{"formula": "AgAl₄Si", "sg": "R3̄m, No. 166", "xc": "PET-OMat-S (machine-learned potential)", "remark": "without LO-TO splitting", "top optical phonon [cm⁻¹]": 324}
{"formula": "TaNbMo4", "sg": "P-3m1", "xc": "GAM", "energy of formation [eV per atom]": -0.09}
{"formula": "ZrRhCoAl", "sg": "F4̄3m, No. 216", "xc": "vdW-DF2", "remark": "not the ground state", "volume [Å³ per atom]": 16.0}
{"formula": "Nb₄AuSiC₂", "sg": "P6̄m2, No. 187", "xc": "HSE06", "calculated band gap [eV]": 0.00}
{"formula": "ordered Si₀.₅Ge₀.₁₂₅Sn₀.₃₇₅", "sg": "Pmm2, No. 25", "case": "P = 2 GPa", "xc": "HSE06", "remark": "without LO-TO splitting", "top optical phonon [cm⁻¹]": 460}
{"formula": "Mg₃ZnNi₂In₃", "sg": "P6̄2m, No. 189", "xc": "PBEsol", "remark": "without LO-TO splitting", "top optical phonon [cm⁻¹]": 286}
{"formula": "α′-Ag3In", "sg": "Pm-3m", "case": "-1% uniaxial strain along [111]", "xc": "WC", "remark": "doubtful: the k-mesh, or the interpolation on it, may be too coarse", "energy relative to the unstrained cell [meV/atom]": 0.209, "uniaxial stress, positive in tension [GPa]": -0.720}
{"formula": "L12-ordered Fe₃Pt", "case": "-1.2% (110) biaxial strain", "xc": "MEAM (force field)", "remark": "without LO-TO splitting", "top optical phonon [cm⁻¹]": 241}
{"formula": "TiBiS₂", "sg": "P6̄m2, No. 187", "xc": "PET-OMat-S (machine-learned potential)", "remark": "without LO-TO splitting", "top optical phonon [cm⁻¹]": 373}
{"formula": "HfZrTiTe₆", "sg": "P312, No. 149", "xc": "optB88-vdW", "remark": "without LO-TO splitting", "top optical phonon [cm⁻¹]": 214}
{"formula": "Ag₂TeF₆", "sg": "R3̄, No. 148", "xc": "HSE06+D3(BJ)", "calculated smallest direct gap [eV]": 4.412, "hole mass (harmonic mean over directions) [m_e]": 5.663, "shear modulus (Hill average) [GPa]": 7.37, "Young's modulus (Hill average) [GPa]": 20.11, "elastic constant C11 [GPa]": 65.39, "elastic constant C12 [GPa]": 43.41}
{"formula": "AuInSe₂", "sg": "R3̄m, No. 166", "xc": "r²SCAN", "calculated smallest direct gap [eV]": 0.530}